First-principles data

HfZr<sub>5</sub>N<sub>6</sub> [P4/mmm, No. 123] | HSE03+SOC | V/N: 11.8 A^3/atom
InScCu2O2Te2 [P4mm] | DFT (PBEsol) | V/N: 17.3 A^3/atom
Ga5N4Sb [Imm2], on the lattice of Ga5N4As | DFT (r2SCAN) (remark: without LO-TO splitting) | ω<sub>max</sub>(Γ): 675 cm⁻¹
BaIn<sub>2</sub>O<sub>4</sub> [Fd-3m, No. 227], at 6 GPa | r²SCAN+D3(BJ) (remark: without LO-TO splitting) | ω<sub>max</sub>(Γ): 636 cm⁻¹
LiTiPdAl [F-43m, No. 216] | BEEF-vdW | enthalpy of formation: -0.53 eV atom⁻¹
Na<sub>2</sub>Mg<sub>2</sub>PAs [P4mm, No. 99] | DD-PBE0 | calculated band gap: 2.09 eV
Pb4SnS4Se [R3m] | r²SCAN+rVV10 | V/N: 26.3 A^3/atom
Ta<sub>3</sub>VO<sub>10</sub> [P1, No. 1] | DFT (PBEsol) (remark: doubtful) | CBM effective mass: 3.83 m_e
ScLaAl<sub>2</sub>Si<sub>2</sub> [P-3m1, No. 164] | LAK | enthalpy of formation: -0.54 eV atom⁻¹
Cd<sub>2</sub>Sn<sub>2</sub>SeTe<sub>3</sub> [R3m, No. 160], on the lattice of Pb2Sn2SeTe3 | hybrid DFT (HSE06) (remark: doubtful: the cells may differ in a second way, such as a distortion that only some of them made, so their differences needn't come from the stated change) | calculated band gap: 0.00 eV
NaLi<sub>2</sub>BiBr<sub>6</sub> [R-3, No. 148] | r²SCAN+D3(BJ)-ATM | enthalpy of formation: -1.55 eV atom⁻¹
layered LiNbO<sub>2</sub>, -3% uniaxial strain along [11-20], other dimensions held | AM05 | mean electronic dielectric constant ε<sub>∞</sub>: 8.403 | mean long-wavelength refractive index: 2.899